First-principles data

1. ZrGeSi [Cmcm, orthorhombic]: r2SCAN cell volume per atom 17.5 Å³/atom
2. RbMgSiSe₃ [Cm, monoclinic]: r²SCAN+rVV10 density 3.79 g/cm³, E_coh 3.73 eV/atom
3. Ba2Sr2Hg3O7 [R-3m]: r2SCAN E_form -1.95 eV/atom
4. LiBSe2 [I-42d]: HSE06 E_form -0.65 eV/atom